CaAu12Pb3Bi2 (Imm2) | r2SCAN meta-GGA | cell volume per atom: 21.5 A^3/atom
IrBe (Pm-3m), (100) surface | DFT (PBE) | surface energy σ: 2.50 J/m²
actinium tin oxide Ac$_2$Sn$_2$O$_7$ (Fd$\bar{3}$m, cubic), neutral oxygen-site vacancy, oxygen-rich environment | r2SCAN meta-GGA | energy of formation: 4.85 eV
Cd$_4$P$_2$Cl$_3$ (Pa$\bar{3}$, cubic) | r2SCAN+rVV10 | magnetic moment: 0.00 μB per atom